First-principles data

formula & space group & system & method & remark & result \\
\hline
tetragonal Zn2SCl2 & #119 & - & r2SCAN+D4 & - & volume 22.4 Å³/atom \\
hexagonal TlNbS2 & #194 & - & DFT (r2SCAN) & - & magnetic moment per atom 0.00 μ_B/atom \\
rhombohedral ordered Rb0.5K0.5IO3 & #146 & - & DFT (r2SCAN) & - & computed bandgap 3.30 eV \\
orthorhombic K2Zn2BiP & #25 & - & hybrid DFT (HSE06) & - & computed smallest valence-to-conduction band separation at the same k-point 0.32 eV \\
tetragonal PbSc2Zr2O6 & #139 & - & DFT (r2SCAN) & - & volume 13.9 Å³/atom \\
tetragonal Cs3CdH4F & #140 & - & DFT (r2SCAN) & - & mass density 4.18 g/cm³; decomposition energy (negative if stable) -5 meV per atom; cohesive energy of the solid 2.33 eV atom⁻¹ \\
tetragonal Y2Au2Sn & #136 & - & DFT (PBEsol) & - & full-QHA αV/3 at room temperature (PBEsol) 16.5 10⁻⁶/K; magnitude ratio of negative to positive mode contributions to the CTE at room temperature (PBEsol) 0.0 %; PBEsol thermal expansion mismatch with 21 × 10⁻⁶/K (average linear coefficient at room temperature) 6.2 10⁻⁶/K \\
rhombohedral Ag2GeWO6 & #146 & - & DD-r2SCANH with spin-orbit coupling & - & difference between the lowest direct and fundamental band gaps (E_dir − Eg) in DD-r2SCANH 0.21 eV \\
Sr3Ca2SnS6 & C2/m & - & hybrid DFT (HSE06) & - & computed smallest valence-to-conduction band separation at the same k-point 3.02 eV \\
orthorhombic KCaI3 & #62 & - & G0W0 from r2SCAN (with r2SCAN's spin-orbit coupling added) & - & computed spin-orbit-corrected G0W0 minimum direct gap 5.85 eV; computed Eg,dir − Eg (G0W0+SOC) 0.00 eV \\
rhombohedral Li4H & #166 & - & DFT (r2SCAN) & - & ΔHf -0.15 eV atom⁻¹ \\
orthorhombic Zr4PdZn & #65 & - & DFT (r2SCAN) & - & solar absorption efficiency of a flat surface 39 %; Q_LSP (−ε′/ε″) at 633 nm 0.03; R(633 nm) 58 %; daylight transmittance at a film thickness of 10 nm 18 %; polarised reflectance contrast ΔR at 633 nm 5 points; mean interband contribution to Im ε between 800 and 2500 nm 43.8 \\
cubic LiMg2Au & #216 & - & DFT (r2SCAN) & - & volume 17.4 Å³/atom \\
monoclinic Tl3BS3 & #11 & - & DFT (r2SCAN) & - & m*_DOS,e 0.69 mₑ; minimum directional electron effective mass 0.23 mₑ; largest principal value of the conduction-band effective mass tensor 1.18 mₑ; energy of the next band above the CBM at the same k-point, relative to the CBM 0.94 eV; DOS effective mass md* for holes 1.18 mₑ; effective hole mass mh* along the direction of smallest mass 0.44 mₑ \\
orthorhombic Sr2BiVO6 & #36 & - & r2SCAN, of the electrons alone, at long wavelengths & - & refractive index (RI) 1.908; n_max − n_min 0.159 \\
tetragonal KSrNb2O6 & #123 & - & DFT (r2SCAN) & - & ΔHf -2.98 eV atom⁻¹ \\
V-phase Sc2AlSi2 & - & - & DFT (r2SCAN) & - & mass density 3.32 g/cm³; decomposition energy (negative if stable) -25 meV per atom; cohesive energy of the solid 4.94 eV atom⁻¹; electronic density of states at the Fermi level N(EF) 0.31 per eV per atom \\
triclinic Rb2TeI2Cl4 & #2 & - & r2SCAN+rVV10 & - & min ω_opt(Γ) 33 cm^-1; ω_max(Γ) with LO–TO splitting 286 cm^-1 \\
tetragonal Ni3Pt3SnTe2 & #107 & - & DFT (r2SCAN) & - & magnetic moment per atom 0.00 μ_B/atom \\
tetragonal Bi2OS2 & #129 & - & DFT (r2SCAN) & - & mh* along the heaviest direction 15.52 mₑ; splitting between the top two valence bands at the VBM 0.14 eV; closest approach in energy of the next band to the lowest conduction band in the vicinity of the CBM 0.00 eV; minimum splitting between the top two valence bands near the VBM 0.00 eV; average in-plane hole effective mass (r2SCAN) 0.16 mₑ \\
cubic La2NiH6 & #225 & - & DFT (r2SCAN) & - & ΔHf -0.54 eV atom⁻¹ \\
rhombohedral TiRuRhIn & #166 & temperature: 300, doping: 20 & r2SCAN with spin-orbit coupling & - & conductivity effective mass at an electron concentration of 10²⁰ cm⁻³ and 300 K 0.45 mₑ; conductivity effective mass at a hole concentration of 10²⁰ cm⁻³ and 300 K 0.32 mₑ \\
Co2Ni2BeB4 & Immm & - & DFT (PBEsol) & - & full-QHA αV/3 at room temperature (PBEsol) 7.4 10⁻⁶/K; magnitude ratio of negative to positive mode contributions to the CTE at room temperature (PBEsol) 2 % \\
cubic HfTaZn4 & #216 & - & DFT (r2SCAN) & - & ΔHf -0.19 eV atom⁻¹ \\
trigonal ordered Ge0.75Si0.25 & #156 & - & r2SCAN+rVV10 & - & volume 21.8 Å³/atom \\
La2SnSbTe2 & P-4m2 & - & DFT (r2SCAN) & - & ΔHf -1.37 eV atom⁻¹ \\
rhombohedral ordered CuSe0.25S0.75 & #166 & - & r2SCAN+rVV10 & - & max. eigenvalue of the ωp tensor 4.60 eV; ħω_p,max − ħω_p,min 3.21 eV \\
orthorhombic NaRaNiGe & #63 & - & r2SCAN, for the best-conducting or the mean polarisation & above a zero of ε1 at 4.09 eV that is too damped to count & lowest plasmon excitation energy (polarization-averaged or polarized along the best-conducting direction) 8.26 eV \\
trigonal Li2ThP2 & #164 & - & DFT (r2SCAN) & - & magnetic moment per atom 0.00 μ_B/atom \\
Li3PS4 & Cm & - & DFT (r2SCAN) & - & volume 19.9 Å³/atom \\
hexagonal NaBeAs & #194 & - & hybrid DFT (HSE06) & - & ΔHf -0.48 eV atom⁻¹ \\
hexagonal WSi2N4 & #194 & - & DFT (r2SCAN) & - & volume 10.5 Å³/atom \\